DFT results

According to PBEsol, the (001) surface of GaCl2 (Pnna) (4.7 Å film) has a valence band maximum below the vacuum level of 6.90 eV. At the r2SCAN+D3(BJ) level, a two-dimensional structure of ordered In0.5Ga0.5Se (P63mc) (3 layers thick) (remark: doubtful) shows a valence band maximum below the vacuum level of 6.00 eV. According to HSEsol, a two-dimensional structure of Zn2PI (remark: doubtful) has a valence band maximum below the vacuum level of 4.99 eV. According to TPSS, an ordered PbS0.5Se0.5(11-20) slab (P3m1) (8.4-Å-thick slab) has a valence band maximum below the vacuum level of 4.39 eV. According to revPBE+D3(BJ), an InGaAlN3(100) slab (P21) (9.8-Å-thick slab) has a valence band maximum below the vacuum level of 5.22 eV. According to PBE+D3(BJ), a two-dimensional structure of ordered GaTe0.5Se0.5 (R3m) (3 layers thick) (remark: doubtful) has a valence band maximum below the vacuum level of 4.50 eV. According to PBE+D3(BJ), a sheet of HfSn2S6 (C2/m) (1 layer) has a valence band maximum below the vacuum level of 6.60 eV. According to MS2, the (010) surface of Al4PAsSb2 (Cm) (10.4 Å film) has a valence band maximum below the vacuum level of 5.21 eV.